Formula & Space group & Theory & Volume [Å³/atom] \\
\hline
Ba3LaO4 & C2/m & DFT-PBEsol & 19.3 \\